| Compound | System | Theory | Remark | Result |
|---|---|---|---|---|
| tellurium-doped ZrO2, monoclinic P21/c polymorph, 12.5% cation-site doping | cell and ions relaxed to zero stress, single Zr28Te4O64 SQS cell | r2SCAN+rVV10 | - | ECN(Te) 4.2; average first-shell bond length of Te 2.036 Å; ECN(Zr) 6.7; average first-shell bond length of Zr 2.147 Å; ECN(O) 3.3; average first-shell bond length of O 2.139 Å |
| t-phase Hf0.5Zr0.5O2 (space group P42/nmc) with 12.5 cation% Te | cell and ions relaxed to zero stress, single Hf14Zr14Te4O64 SQS cell | r2SCAN+rVV10 | the tetragonal cell is distorted, and is tetragonal only on average | ECN(Te) 4.4; average first-shell bond length of Te 2.053 Å; ECN(Hf) 6.4; average first-shell bond length of Hf 2.121 Å; ECN(Zr) 6.6; average first-shell bond length of Zr 2.154 Å |